rev-vdW-DF2 predicts that Ru(PF3)5 adsorbed on Ru(0001) has a longest Ru–P bond in the adsorbed species of 2.26 Å and a longest F–P bond in the adsorbed species of 1.58 Å.